Simulation summary

NbWO₄ in Cmmm, orthorhombic, uniaxial strain ε = +1.6% along [010] / PET-OMAD-S (machine-learned potential) / E(ε) − E(0): 4.778 meV/atom / uniaxial stress (tension positive): 8.373 GPa
B₂HfO₅ in P2₁/c, monoclinic, shear strain of +4.5% between the [001] and [010] directions / DFT (PBE) / E(ε) − E(0): 8.057 meV/atom / shear stress: 6.612 GPa